Formula	Space group	Method	Remark	Result
triclinic C₁₂H₁₆Cl₂CuN₄O₂	P1̄	r²SCAN+rVV10 shifted to the HSE06 gap	-	E_onset (direct absorption, α = 1/μm) 3.36 eV; calculated blueshift of the absorption onset from the bandgap 0.00 eV; E_onset (direct absorption, α = 10/μm) 4.84 eV; α at 589 nm (direct transitions only) 0.00 per μm; ideal solar conversion efficiency of a 0.5 micron thick PV cell without phonon-assisted absorption 0.9 %
orthorhombic KPuO₃Cl	Cmcm	r²SCAN+U	-	calculated minimum direct band gap 1.73 eV; calculated Eg^SOC 1.39 eV
tetragonal Hf₃Mn₂Pd	P4/mmm	DFT-r2SCAN	-	bulk modulus 171 GPa
Hf3ZrO	Pm-3m	DFT-r2SCAN	metallic, and in good metals electrons carry most of the heat	ratio of bulk to shear moduli (K/G) 1.79; longitudinal wave speed cL 4.57 km/s; shear sound velocity 2.59 km/s; Debye velocity 2.88 km/s; Debye temperature 325 K; κph,min 0.78 W m⁻¹ K⁻¹
orthorhombic TaClF₈	Pcca	r²SCAN+rVV10	-	density of states effective mass for electrons 9.1 mₑ; effective DOS Nc (T = 300 K) 6.9e+20 cm^-3; energy distance from the lowest conduction band to the next 0.00 eV; valence-band hole effective mass 23 mₑ; density-of-states mass md* for holes 16 mₑ; effective density of states for holes at room temperature 1.6e+21 cm^-3
trigonal Pb₃Zn₃V₂PoO₁₄	P321	DFT-r2SCAN	-	6s-projected electron count per Pb site in the occupied bands 1.9; VBM-referenced center of mass of the occupied Pb 6s partial DOS -5.15 eV; 6p-projected electron count per Pb site in the occupied bands 0.8; VBM-referenced center of mass of the occupied Pb 6p partial DOS -2.67 eV; 3d-projected electron count per Zn site in the occupied bands 9.9; VBM-referenced center of mass of the occupied Zn 3d partial DOS -4.08 eV
hexagonal MgO	P6₃/mmc	r²SCAN with spin–orbit coupling	-	VB spin splitting 0.00 meV; spin-splitting coefficient αVB 0.00 eV Å; spin splitting of the conduction band 0.00 meV; CB spin-splitting coefficient α 0.00 eV Å
monoclinic KC₃O₄N₅	P2₁/c	DFT-r2SCAN	-	elastic constant C46 -0.2 GPa
tetragonal TiTaMoCo	P4mm	DFT-r2SCAN	-	mean atomic volume 15.1 Å3/atom
ZnNiFe4O8	R3m	r²SCAN+U	-	mh* (ab plane) 10 mₑ; hole effective mass along [001] 4.6 mₑ
monoclinic Ti₂WO₆	C2/m	r²SCAN+U	-	Ti–O nearest-neighbor distance 1.93 Å; W–O nearest-neighbor distance 2.03 Å
Ho11In6Si4	I4/mmm	DFT-r2SCAN	-	formation energy -0.73 eV/atom
monoclinic Ba₃Ce₂O₆	C2/m	r²SCAN+U	-	mean net atomic charge of Ba from Bader analysis 1.52 e; mean net atomic charge of Ce from Bader analysis 1.96 e; mean net atomic charge of O from Bader analysis -1.41 e
hexagonal La₃MgAlSe₇	P6₃	r²SCAN+rVV10	-	calculated minimum direct band gap 2.64 eV
monoclinic Ba₆PtIn₂	P2₁/c	DFT-r2SCAN	-	magnetization M 0.22 μ_B/atom
monoclinic Na₃MnZr₂Se₆	C2/m	DFT-r2SCAN	-	Mn 3d projected DOS at the Fermi level (states/eV per Mn atom) 0.19; Zr 4d projected DOS at the Fermi level (states/eV per Zr atom) 1.34; Se 4p projected DOS at the Fermi level (states/eV per Se atom) 0.072
tetragonal Hf₅Fe₄Ru	P4/mmm	DFT-r2SCAN	-	density of states at the Fermi level with spin-orbit coupling 0.28 per eV per atom; cohesion energy calculated with SO coupling 5.75 eV/atom
tetragonal TaRh₂	I4₁/amd	DFT-r2SCAN	-	Ta 5d projected DOS at the Fermi level (states/eV per Ta atom) 0.40; Rh 4d projected DOS at the Fermi level (states/eV per Rh atom) 0.41
tetragonal HfRhAu	P4/nmm	DFT-r2SCAN	-	interband imaginary permittivity ε″ at 3 eV 18; interband imaginary permittivity ε″ at 5 eV 12
monoclinic NiZrSnS₃	P2₁/m	DFT-HSE06	-	calculated band gap 0.76 eV
Fr2VCl5	P4/mmm	r²SCAN+U+rVV10 shifted to the HSE06 gap	-	E_onset (direct absorption, α = 1/μm) 3.95 eV; calculated blueshift of the absorption onset from the bandgap 0.90 eV; E_onset (direct absorption, α = 10/μm) 4.03 eV; α at 589 nm (direct transitions only) 0.00 per μm; ideal solar conversion efficiency of a 0.5 micron thick PV cell without phonon-assisted absorption 0.3 %
cubic Sr₂InRuO₆	Fm3̄m	DFT-r2SCAN	-	average QTAIM atomic volume of Sr 16.7 Å^3; average QTAIM atomic volume of In 10.4 Å^3; average QTAIM atomic volume of Ru 9.4 Å^3; average QTAIM atomic volume of O 13.1 Å^3
ScMg2	I41/amd	DFT-r2SCAN	-	Sc 3d projected DOS at the Fermi level (states/eV per Sc atom) 1.61
CrMnCuAu	I-4m2	DFT-r2SCAN	metallic, and in good metals electrons carry most of the heat	ratio of bulk to shear moduli (K/G) 2.07; longitudinal wave speed cL 4.37 km/s; shear sound velocity 2.37 km/s; Debye velocity 2.64 km/s; Debye temperature 322 K; κph,min 0.85 W m⁻¹ K⁻¹